DFT results

- hydroxylated (1̄11) surface of monoclinic HfO₂ with 2.3 terminal OH/nm² and 2.3 bridging OH/nm², band of the O-H stretch of hydrogen-bonded OH bonded to two Hf (the higher in wavenumber of 2 such; one mode per cell) at the reacting site before the step (O)2HfCl2* + H2O → (O)2HfCl(OH)* + HCl (earlier: HfCl4 binds at O-H and loses Cl as HCl, then the grafted group loses Cl as HCl to another O-H), in-plane cell area of 1.3 nm²: DFT (PBEsol) (remark: such values missed their lab check in r2SCAN+rVV10) harmonic wavenumber 3038 cm-1